First-principles data

* hexagonal TaSi2 [No. 180], Cl trapped at a vacancy of Ta, Cl adjacent to 5 Si and 1 Ta: DFT (r2SCAN) d_min(Cl-Si) 2.23 Å, d_min(Cl-Ta) 2.59 Å, d(Cl–V_Ta) with the vacancy at the nearest ideal Ta site 0.97 Å